Task: estimate the r2SCAN-D4/SMD//B3LYP-D4 result for H₃PO₄(aq) + SiF(OH)₂(OSiH₃)(aq) → SiF(OH)₂(OP(O)(OH)₂)(aq) + SiH₃(OH)(aq) (1 M in pure H2O, no dissociation, no explicit solvent waters) (remark: checked against only a few measurements).
Answer: ΔG at 25 °C 16.9 kJ mol⁻¹

Q: What does rev-vdW-DF2 give for the formation of Rh(CO)₂* and SiH₃Cl* from RhCl(CO)₂* and SiH₃* on the Si-terminated (011) facet of MnP-type RhSi (b < a < c setting) (remark: this method missed its lab check; further bonds break past the saddle)?
A: The transition-state energy relative to the separately adsorbed reactants is 0.95 eV.

Q: What does r2SCAN+rVV10 give for MoO₂Cl₂ on OH-terminated 4H-SiC(0001), all top-layer Si dangling bonds capped by OH (coverage 1.02 × 10¹⁴ cm⁻², molecular state) (remark: an idealized termination)?
A: The d_min(H···O) for O-H···O hydrogen bonds donated by the surface is 2.04 Å, the largest adsorption-induced change in Mo-O bond length is 0.005 Å and the largest adsorption-induced change in Mo-Cl bond length is -0.004 Å.

Task: estimate the LDA on r2SCAN+rVV10 geometries result for the 180° domain wall on (10-10) in wurtzite GaN (the zigzag inversion boundary IDB*, at -3% biaxial strain across the polar axis) (remark: not checked against measurements).
Answer: domain wall formation energy per unit area 413.2 mJ/m² and areal energy barrier for rigid domain-wall motion by one step 741.8 mJ/m²

Task: estimate the r2SCAN with a full core hole result for an O atom (neighbours Zn at 1.94 Å (which has 4 O), Zn at 1.97 Å (4 O), In at 2.13 Å (6 O); 2.43 Å from the defect) at an O vacancy (charge +2; the missing O was bonded to 4 In; nearest metals In at 2.1 Å, In at 2.3 Å, In at 2.3 Å, In at 2.6 Å and Zn at 3.0 Å) in a-InZnO (In:Zn = 1:1) (1 eV smearing, energy calibration from the experimental ZnO peak position) (remark: such values missed their lab check; a learned potential made the glass).
Answer: leading-edge position of the O K-edge XAS at σ_abs = 0.25 Mb 531.12 eV, center of gravity of the O K-edge absorption from 528 to 548 eV 538.18 eV, position of the 1st of 3 absorption peaks at the O K edge 533.4 eV, O K-edge NEXAFS peak energy (2nd peak out of 3) 535.3 eV and oxygen K-edge NEXAFS peak position (3rd peak out of 3) 537.7 eV

Task: estimate the r²SCAN result for an O atom (bonded to 3 In and 1 Zn; 3.88 Å from the defect) at interstitial H (charge -1; as a hydroxyl; nearest metals Zn at 2.3 Å, In at 2.4 Å, In at 2.7 Å, In at 2.8 Å and In at 3.0 Å) in amorphous In-Ga-Zn-O (In:Ga:Zn = 3:1:2) (remark: not checked against measurements; a learned potential made the glass; metals trap two of the electrons, and in HSE06 such forms are almost never as stable as charge +1; includes a lasting rearrangement of the glass; without the cell's charged background, about 0.2 eV higher per unit of positive charge; with the core hole its sign may differ).
Answer: initial-state oxygen 1s core-electron binding energy minus its mean value in the film without defects 0.64 eV and initial-state contribution to the O 1s binding energy shift, referenced to the same atom with no defect present 0.38 eV

Q: What does LAK + Boltzmann transport give for L10 TiAl(111) with one adsorbed Cl atom per cell (111 Å² surface cell) (remark: the same calculation in r2SCAN missed its lab check on pure metals)?
A: The fraction of drift momentum lost in surface scattering, 1 - p (0 if specular) is 0.818, the (ρ_film − ρ0)·t/2 for a thick film with two identical surfaces, averaged over current directions is 14.91 μΩ cm nm, the thickness-normalized surface resistivity contribution, Δρ·t per surface, thick film, [1-10] current direction is 11.60 μΩ cm nm, the thickness-normalized surface resistivity contribution, Δρ·t per surface, thick film, [11-2] current direction is 18.22 μΩ cm nm, the σd (diffuse scattering, per defect) is 1.2 Å² and the Δ(ρt) relative to the clean surface, per defect per nm² is 0.22 μΩ cm nm.

Q: What does rev-vdW-DF2//r2SCAN+rVV10 give for the reaction Zn* + F* + HCOOH(g) → Zn(HCOO)* + HF(g) at a top Zn atom (originally bonded to 4 F and 1 O) on fluorinated wurtzite ZnO(10-10), with 11.9 F per nm² (1.34 nm² cell) (remark: not checked against measurements; the surface is metastable, as it has a lower form)?
A: The reaction energy of ligand uptake is -0.12 eV.

Task: estimate the GGA-PBEsol result for GaN (wurtzite), O content 12.5% of anion sites, compensating cation vacancies 4.17% of cation sites (unstrained Ga₄₆N₄₂O₆ supercell) (remark: not checked against measurements).
Answer: unit-cell dimension a 3.182 Å and c lattice parameter 5.178 Å

Q: What does RPBE-D3//r2SCAN+rVV10 give for the O₂ molecule adsorbed on an amorphous Si₂N₂O surface bearing 1.7 NH₂, 3.4 OH and 3.4 NH per square nanometer (coverage 0.85 × 10¹⁴ cm⁻², molecular state) (remark: not checked against measurements; one small patch, and a learned potential made the glass; the surface is metastable, as it has a lower form; at best metastable, as a reacted form is lower in r2SCAN+rVV10)?
A: The E_slab+ads − E_slab − E_ads,free is -0.13 eV.

Q: What does GGA-PBEsol give for wurtzite Al₀.₇₅Sc₀.₂₅N co-doped with Mg (2.08% of cation sites) and Si (2.08% of cation sites) (single-domain, fully relaxed Al₃₄Sc₁₂SiMgN₄₈ supercell, one special quasi-random structure) (remark: the same calculation in r2SCAN+rVV10 missed its lab check)?
A: The piezo coefficient d33 is 17.2 pm/V, the piezo coefficient d31 is -6.4 pm/V, the piezo coefficient d15 is -3.1 pm/V and the d33,f of a substrate-clamped film along the c axis is 10.05 pm/V.

Q: What does r2SCAN ΔSCF on r2SCAN+rVV10 geometries give for a C atom (in CHO2; bonded to 2 O, and to 2 Ru of the surface) of reacted HCOOH (split into CHO2 (on Al and Ru) and H (on Ru)) on bare, unpassivated (110) RuAl (surface coverage 1.00 nm⁻²) (remark: its lab check passed, but had no case like this; other products may be lower)?
A: The BE(C 1s) relative to the Fermi edge with single-line experimental calibration is 286.57 eV.

Q: What does ωB97M-V//ωB97X-D3(BJ) give for the gas-phase dissociative electron attachment e⁻ + SiFClI → SiClI + F⁻ (remark: not checked against measurements)?
A: The thermodynamic energy threshold E_thr at 0 K is 1.22 eV.

Task: estimate the r²SCAN result for the 13 O atoms (those within 4 Å of the defect) at an O vacancy holding one H (charge +1; as H on metal; the missing O was bonded to 1 In and 3 Ga; nearest metals Ga at 1.8 Å, In at 2.0 Å, Ga at 2.5 Å, Ga at 2.7 Å and Ga at 3.0 Å) in a-InGaO (In:Ga = 1:1) (remark: not checked against measurements; a learned potential made the glass; without the cell's charged background, about 0.2 eV higher per unit of positive charge).
Answer: average initial-state O 1s BE shift vs. the same atoms in the defect-free cell 0.12 eV

Q: What does r²SCAN give for HfO₂ in the polar orthorhombic Pca2_1 phase (film orientation (001), biaxial strain 0%, switching mode uniform, path with polar and spacer layers exchanged) (remark: the same calculation in r2SCAN+rVV10 missed its lab check; real films switch at far lower fields)?
A: The forward intrinsic coercive field (maximum-slope estimate from the switching path) is 19.4 MV/cm and the backward intrinsic coercive field (maximum-slope estimate from the switching path) is 19.4 MV/cm.

Task: estimate the transition-state theory on rev-vdW-DF2//r2SCAN+rVV10 result for the etch step NF3(g) → F (on 1 Al) + NF2 (on 1 O) (NF3 breaking its N-F bond) on unmodified α-Al₂O₃(0001) surface (cell area 1.37 nm²) (remark: not checked against measurements; a lower path may exist).
Answer: log10 of the gas-surface reaction rate per open site in s⁻¹ at 1 Torr and 25 °C, gas phase as the initial state 3.9, log10 of the gas-surface reaction rate per open site in s⁻¹ at 1 Torr and 250 °C, gas phase as the initial state 3.2, log10 of the gas-surface reaction rate per open site in s⁻¹ at 1 Torr and 600 °C, gas phase as the initial state 3.0, log10 of the rate constant (s⁻¹) from the adsorbed state at 25 °C 8.5, log10 of the rate constant (s⁻¹) from the adsorbed state at 250 °C 10.6 and log10 of the rate constant (s⁻¹) from the adsorbed state at 600 °C 11.7